When BeTlBr3 in C2/m is calculated with PBEsol, the lowest q = 0 optical phonon frequency ν_opt (minus sign if imaginary) is 12.27 cm⁻¹.
We ran SOGGA on UCo (110) in I2_13 (film 13.2 angstroms in thickness) and found that its calculated energy band gap is 0.00 eV.
We ran mBEEF on Cd2SnSiAs4 in I-4 and found that its conduction-band effective mass is 0.04 m_e.
When CaTaNi6 in P4/mmm is calculated with r2SCAN, the lattice parameter a is 3.713 Å, the unit-cell edge length c is 7.445 Å, the density is 9.275 g/cm^3, the mean NN distance is 2.553 Å and the average distance between Ni and its 12 nearest neighbours is 2.629 Å.
We ran MACE-MPA-0 (machine-learned potential) on LaSc3As4Te4 in Pm and found that its bulk modulus B is 58 GPa.
We ran HSE06 on Br substituting for As (6-fold site) in WAs2 in C2/m (1 in 24) and found that its ΔE_sub is 2.71 eV.
We ran SevenNet-0 (machine-learned potential) on a neutral Ca-on-Co antisite defect (CaCo) in Ca2CoNi3P4 in P-4m2 (40-atom cell, chemical potentials of the pure elements) and found that its E_form is 1.26 eV.
When a neutral Au-on-Hf antisite defect (AuHf) in HfZrAu2 in P4mm (32-atom supercell) is calculated with PBEsol, the density of states within about 0.4 eV of the Fermi energy is 0.594 states/eV per atom.
We ran PET-MAD-S 1.6 (machine-learned potential) on Fr4ZrTe4 in Fmm2 and found that its volume is 53.3 Å³ per atom.
When a neutral missing Cs atom (VCs) (18-fold site) in Cs3Li3As2 in R-3m (32-atom supercell) is calculated with HSE06, the calculated width of the largest electronic gap close to EF is 1.457 eV, the net spin magnetic moment per cell is 1 μB and the highest spin magnetic moment among all atomic sites is 0.079 μB.
When a (10-10) surface slab of BaRh2In (thickness: approx. 12 Å, indexing: ordered cell, substitution: Co for outermost Rh) is calculated with HSE12, the density of states within about 0.2 eV of the Fermi energy is 0.379 states/eV per atom, the spin polarization near EF is -4.12 % and the highest spin magnetic moment among all atomic sites is 2.028 μB.
We ran HSE06 on LiO2 in Pa-3 (remark: doubtful: it includes the strain energy of another functional's geometry) and found that its ΔHf is -0.55 eV atom⁻¹.
We ran r2SCAN on Cd substituting for Al (site 1 of 3) in TiAl2 in Cmmm (1 in 24) and found that its density of states within about 0.4 eV of the Fermi energy is 0.461 states/eV per atom.
When substitutional Ni on the Pt site (NiPt) (next to 4 Mo and 8 Pt) in MoPt3 in Pmmm (dopant: Ni, 4.17%) is calculated with HSE03 (remark: doubtful: the cells may differ in a second way, such as a distortion that only some of them made, so their differences needn't come from the stated change), the density of states within about 0.4 eV of the Fermi energy is 0.607 states/eV per atom.
We ran LDA on the (11-20) surface of HgZn2Te3 in P3m1 (6.6 Å film) and found that its ionisation energy is 5.38 eV.
When substitutional Zn on the Ag site (ZnAg) in AgCuCdGeSe4 in I-4 (on 1 of 4 sublattice sites) is calculated with PBEsol, the ΔE_sub is -0.37 eV.
When La2Zn2SiGe in C2/m is calculated with rev-vdW-DF2 (remark: doubtful: it includes the strain energy of another functional's geometry), the ΔHf is -0.69 eV atom⁻¹.
When Ga substituting for In in Ti5In3 in P63/mcm (1 in 12) is calculated with r2SCAN+D3(BJ)-ATM, the density of states within about 0.4 eV of the Fermi energy is 1.059 states/eV per atom.
When Ga3Al3Sb2PAs3 (010) in Cm (film 18.4 angstroms in thickness) is calculated with HLE16, the calculated energy band gap is 1.53 eV.
When substitutional Se on the Te site (SeTe) (site 1 of 2) in InSbTe2 in R3m (on 1 of 14 sublattice sites) is calculated with PBEsol, the calculated energy gap between occupied and unoccupied states is 0.000 eV.
When Ta5Cu (110) in C2/m (film 9.6 angstroms in thickness) is calculated with r2SCAN+SOC (remark: doubtful: it includes the strain energy of another functional's geometry), the E_surf is 2.86 J/m².
We ran r2SCAN on Zr2Ta3Ir (10-10) in P6_3/mmc (film 9.5 angstroms in thickness) and found that its mean NN distance is 2.791 Å, its z_max − z_min of the slab's atomic positions is 7.884 Å and its shortest interatomic distance is 2.600 Å.
We ran HSE06 on substitutional Mo on the Cu site (MoCu) in orthorhombic Cu2GeSe3 in Imm2 (dopant: Mo, 10%) and found that its density of states within about 0.4 eV of the Fermi energy is 0.109 states/eV per atom.
When Hf2TiN2 in C2/m is calculated with PBEsol+DMFT, the maximum PM-phase persistent d-shell moment is 0.090 μB, the largest instantaneous d-shell moment m_inst is 1.497 μB and the quasi-particle mass in units of the bare band mass is 1.075.